Simulation summary

formula	space group	system	functional	density of states N(E) averaged over approximately EF ± 0.2 eV [states/eV per atom]	mean magnitude of the group velocity on the Fermi surface [10⁵ m/s]
SnY2S	R-3m, no. 166	constrained to the Y2GeS lattice	HSEsol	0.343	4.980